With RPBE-D3//r2SCAN+rVV10, we obtain for AlMe2(OiPr) adsorbed on Si(111), with one Cl on each top Si atom (coverage 0.87 per nm², reacted: split into AlC4H10OCl (with Cl from the surface, unbound) and CH3 (on Si), 1 Al-C bond opened) (remark: not checked against measurements; counts from the monomer, though the vapour can be largely dimers; other products may be lower) an energy change on reactive adsorption of the gas-phase molecule (negative if exothermic) of -1.39 eV. Calculations on La at the Zr position neighboring P at the Si position in zircon (ZrSiO4) (charge -2, C1 symmetry, atom: the defect's P, with 3 O and 1 Si as neighbours) with r²SCAN yield an ωE (stiffest axis, all other atoms clamped) of 743 cm^-1, a middle principal Einstein frequency of the atom with the rest of the lattice held fixed of 610 cm^-1 and an Einstein wavenumber along the softest principal axis (all other atoms fixed) of 579 cm^-1. With HSE, we obtain for F on O's site next to Sc on Hf's site in HfZrO4 (Pc) (polar orthorhombic phase, Hf and Zr in alternate (001) planes, charge +1, spin 1/2, on the O site with 2 Hf and 1 Zr at a mean 2.11 Å, about C1 symmetry, nucleus: O with 1 Hf at 2.02 Å, 1 Zr at 2.13 Å and 1 Sc at 2.14 Å, 2.78 Å from the atom with the most spin) (remark: a lower, rearranged state exists) a local p-channel spin population (PAW-sphere projection) of 0.020 electrons. With RPBE//r2SCAN+rVV10, we obtain for the reaction TiCl4 → TiCl3* + Cl* (dissociative adsorption) on bare GaN(10-10) (A_cell = 0.99 nm²) (remark: not checked against measurements; other bonds change too) a final-state energy referenced to the separated reactants of -1.55 eV. Calculations on a Zn atom (neighbours O at 1.95, 2.03 and 2.09 Å; H at 1.53 Å; nearest metal Zn at 2.96 Å; 1.53 Å from the defect) at an O vacancy with one H 4.2 Å away (charge -1; as H on metal; the missing O was bonded to 2 In and 1 Zn; the metals nearest to the vacant site are In at 1.6 Å, In at 1.8 Å, Zn at 2.2 Å, Zn at 2.6 Å and In at 3.4 Å) in a-InGaZnO4 at a low density of 5.24 g/cm³ with HSE06 ΔSCF on r2SCAN geometries (remark: not checked against measurements; a learned potential made the glass; metals trap two of the electrons, and in HSE06 such forms are almost never as stable as charge +1; without the cell's charged background, about 0.2 eV higher per unit of positive charge) yield a Zn 2p XPS binding energy shift vs. the mean over Zn atoms in the defect-free film of 0.12 eV. With ωB97M-V/SMD//B3LYP-D4, we obtain for HCl-mediated aqueous cleavage of the Hf-O bond, doped/mixed HfO2 cluster model Hf(OH)3-OTi(OH)3 (explicit solvation by 3 extra waters, 1 molar etchant in preassociated form, bond from metal to entering group formed first) (remark: this method missed its lab check; includes the metal's uptake of water; the metal may hold too few waters; forms with a further bridge, which can be much lower, were left out) a G_rel of the product complex (25 °C, reference: infinitely separated reactants) of -67.1 kJ/mol. Calculations on Ga at the Al position neighboring Si at the Al position in alpha-Al2O3 (defect charge of +1) with r²SCAN (remark: such values missed their lab check, which had only other elements) yield a ΔEB(Al 2p) w.r.t. perfect bulk (initial-state approx., 1 atom, 2.1 Å from defect center) of 0.41 eV, an aluminum 2p initial-state core-level shift (CLS) in binding energy with respect to the pristine crystal, for the one atom with the lower value among 2 inequivalent types 4.0 Å from the center of the defect of 0.41 eV and an initial-state Al 2p core-level binding energy shift relative to the pristine crystal for an atom 4.0 Å from the defect center (higher value of 2 inequivalent site types at that distance) of 0.47 eV. With HSE, we obtain for an O vacancy with added 2 H near the interface of monoclinic HfO2(001) on amorphous SiO2 (2.5 Å into the monoclinic HfO2 from interface 1) (remark: one site in one model; the passivant doesn't stay bonded at the defect; its depth differs with its charge; this method missed its lab check) an E(+4/+2) − Ev, m-HfO2 of 2.04 eV. Calculations on Cl bound to the Ru vacancy in O2 Ru1 (P4_2/mnm) with PBEsol on rescaled r2SCAN geometries (remark: not checked against measurements; run without spin, though r2SCAN would give the crystal moments) yield a common logarithm of the vacancy content per matrix atom that puts half of the Cl in Cl–vacancy complexes at 100 °C of -44.0, a common logarithm of the vacancy content per matrix atom that puts half of the Cl in Cl–vacancy complexes at 400 °C of -24.5 and a common logarithm of the vacancy content per matrix atom that puts half of the Cl in Cl–vacancy complexes at 800 °C of -15.5. With GGA-PBEsol, we obtain for intragranular diffusion of Cu in bulk Rh (remark: the same calculation in r2SCAN missed its lab check) a relative energy of substitutional Cu, referenced to the most stable Cu state there of 0.00 eV and a substitutional copper–rhodium vacancy pair energy relative to the most stable copper state there of 2.03 eV. With r²SCAN, we obtain for an O atom (bonded to 2 In and 2 Zn; 2.90 Å from the defect) at an O vacancy holding two H (charge 0; as two H on metals; the missing O was bonded to 1 In and 2 Zn; nearest metals Zn at 1.9 Å, In at 2.1 Å, Zn at 2.1 Å, Zn at 2.8 Å and Zn at 3.0 Å) in a-InGaZnO (In:Ga:Zn = 5:1:6) (remark: such values missed their lab check; a learned potential made the glass; includes a lasting rearrangement of the glass) a ¹⁷O C_Q of 1.55 MHz and an asymmetry parameter η of the electric field gradient tensor of 0.75. Calculations on the aqueous Al(OH)2(H2O)-NHAl(OH)2(H2O) + HCl reaction (Al–N cleavage, AlN cluster model) (+3 explicit H2O, 1 M etchant in already associated form, alternative to the lowest route found, entering ligand binds the metal first) with r2SCAN-D4/SMD//B3LYP-D4 (remark: this method missed its lab check; the metal has fewer neighbors than in many solids, so may react far more easily than its film; the metal may hold too few waters; ωB97M-V's barriers on metals are below measured ones; forms with a further bridge, which can be much lower, were left out) yield a Gibbs energy of activation at 25 °C taken as the largest increase from the reactants or any preceding minimum of 60.9 kJ/mol. With GGA-PBEsol, we obtain for manganese substituting for copper at the coincidence interface between Al-terminated θ-CuAl2(001) and N-terminated WC-type TaN(0001) (one solute per 1.08 nm² of interface, lattice-matched at 3:15 surface cells with a 15° twist, mismatch strain of 0.1% and -3.7% taken up by TaN) (remark: not checked against measurements; an idealized interface, with no sites tried inside the TaN) a segregation energy at the most stable site, relative to a substitutional site in bulk CuAl2 (negative = favorable segregation) of -0.20 eV. With HSE06 on r2SCAN geometries, we obtain for the recoil ejection of Br from the surface of hydroxylated monoclinic HfO2(001), with 7.6 bridging OH per nm², then modified (OH replaced by Br: 3.8 per nm²) (momentum imparted along the outward normal to Br lying 0.87 Å below the uppermost atom and held to the surface by 2 Br-Hf bonds, 1.06 nm² surface cell at 0 K) (remark: not checked against measurements) an unrelaxed binding energy of Br (cost of removal as a neutral atom, all atoms fixed) of 5.28 eV. With optB88-vdW//rev-vdW-DF2, we obtain for the reaction Al(CH3)2Cl* → Al(CH3)Cl* + CH3* on Al-terminated RuAl(100) precovered with 13.0 F per nm² (1.07 nm² cell) (remark: the same calculation in rev-vdW-DF2 missed its lab check on clean surfaces' barriers; the barrier may be too high, as the path starts above the reactants' lowest state; the surface itself rearranges; the layer rearranges into a higher form than its reference, and a lower one may exist; any barrier to entering the layer is left out) a transition-state energy referenced to the vapor-phase reactant of -0.81 eV. Calculations on the aqueous [Pb(C2H3O2)2(H2O)] complex (roughly square pyramidal, singlet, ligand bound by 4 carboxyl O; ligand, in any protonation state: acetate) with ωB97M-V/SMD//B3LYP-D4 with no outer waters yield a HOMO energy level (E_HOMO) of -9.737 eV, a LUMO energy (may be a diffuse state) of 0.706 eV, an implicit solvation energy of -120.4 kJ/mol and an electric dipole moment of 7.83 D.